DFT results

formula  system  method  remark  ΔE$_{ads}$ for the molecularly adsorbed state (negative = stable) [eV]
amorphous HfO$_{2}$ film surface with an areal OH density of 6.7/nm²  tetrakis(dimethylamido)hafnium adsorbed on a full inhibitor layer of 1,2-ethanedithiol (bound by ethanedithiol + OH* → C2H5S2* + H2O; 3.3 per nm²), 1.19 nm² supercell  rev-vdW-DF2//r²SCAN+rVV10  not checked against measurements; one patch of a glass that a learned potential made  -0.69
methylated amorphous SiO2 (a model of SiOCH), with 2.8 Si-CH3 and 1.4 OH per nm²  dicobalt hexacarbonyl tert-butylacetylene adsorbed, 1.45 nm² cell  rev-vdW-DF2//r²SCAN+rVV10  not checked against measurements; one patch of a glass that a learned potential made; the slab may have a lower form  -0.66
bare Ru(0001)  bis(ethylcyclopentadienyl)ruthenium adsorbed on a full inhibitor layer of 1,3-diisopropylimidazol-2-ylidene (bound by IiPr → C9H15N2* + ½ H2; 1.9 per nm²), 1.57 nm² cell  optB88-vdW//r²SCAN+rVV10  not checked against measurements  -0.89
θ-TaN(0001), with a full layer of NH in the places of the next N  MoCl5 adsorbed, 0.89 nm² cell  optB88-vdW//r²SCAN+rVV10  not checked against measurements; crowded by its periodic images; includes a change of the surface's moments; its electronic state is in doubt; the adsorbed molecule is an ion  -1.69
amorphous Al$_{2}$O$_{3}$ film surface with an areal OH density of 7.2/nm²  H2 adsorbed on a full inhibitor layer of 1-octanethiol (bound by OctSH + OH* → C8H17S* + H2O; 4.5 per nm²), 1.11 nm² supercell  rev-vdW-DF2//r²SCAN+rVV10  r2SCAN+rVV10 missed its lab check on layers' densities and losses; one patch of a glass that a learned potential made; the slab has a lower form  -0.04
bare TiN(100)  Mo(CO)6 adsorbed on a full inhibitor layer of methanethiol (bound by MeSH → CH3S* + ½ H2; 6.2 per nm²), 1.78 nm² cell  r²SCAN+rVV10  not checked against measurements  -0.42
wurtzite CoO(0001) with 5.7 bridging OH per nm² (a model of native cobalt oxide)  MoCl5 adsorbed on a full inhibitor layer of 3-hexyne (bound by hexyne + H* → C6H11*; 2.8 per nm²), less one molecule per cell,, 1.40 nm² supercell  optB88-vdW//r²SCAN+rVV10  not checked against measurements; includes a rearrangement of the surface; this method nearly closes the oxide's gap  -2.81
amorphous Ta2O5 with 4.7 OH per nm², carrying the product of O-H* + Ru(acac)3 → O-Ru(acac)2* + Hacac  H2 adsorbed, 1.27 nm² cell  rev-vdW-DF2//r²SCAN+rVV10  not checked against measurements; a structure isn't fully relaxed; one patch of a glass that a learned potential made; the slab has a lower form  -0.61
clean Cu(111)  SiH3(NSi2H6) adsorbed on a full inhibitor layer of aniline (bound by aniline → C6H6N* + ½ H2; 5.4 per nm²), 1.48 nm² supercell  optB88-vdW//r²SCAN+rVV10  not checked against measurements  -0.50
native oxide of molybdenum, modeled as amorphous MoO$_{3}$ with 4.1 OH per nm²  H2O adsorbed on a full inhibitor layer of ethanol (bound by EtOH + OH* → C2H5O* + H2O; 3.4 per nm²), 1.46 nm² supercell  optB88-vdW//r²SCAN+rVV10  r2SCAN+rVV10 missed its lab check on layers' densities and losses; one patch of a glass that a learned potential made  -0.42
clean W(110)  HfCl4 adsorbed on a full inhibitor layer of butylsilane (bound by SiH3(nBu) → SiC4H11* + ½ H2; 4.7 per nm²), 1.48 nm² supercell  optB88-vdW//r²SCAN+rVV10  not checked against measurements  -0.49
clean Co(0001)  bis(ethylbenzene)molybdenum adsorbed, 1.47 nm² supercell  rev-vdW-DF2//r²SCAN+rVV10  this method missed its lab check on desorption; a structure isn't fully relaxed; the adsorbed molecule has a nearly broken bond  -1.69
Si(100)-(2×1), with one H on each dimer atom, carrying the product of Si-H* + Ru(EtCp)(dmpd) → Si-Ru(EtCp)* + Hdmpd  H2 adsorbed, 1.18 nm² supercell  r²SCAN+rVV10  not checked against measurements; the reference surface relaxed to a lower form  -0.25
amorphous Si$_{3}$N$_{4}$, surface groups: 4.3 NH$_{2}$/nm² + 4.3 NH/nm²  bis(ethylcyclopentadienyl)ruthenium adsorbed on a full inhibitor layer of (3-aminopropyl)triethoxysilane (bound by APTES → SiC9H22NO3* + H*; 1.7 per nm²), less one molecule per cell,, 1.16 nm² supercell  rev-vdW-DF2//r²SCAN+rVV10  not checked against measurements; one patch of a glass that a learned potential made; the slab has a lower form  -1.07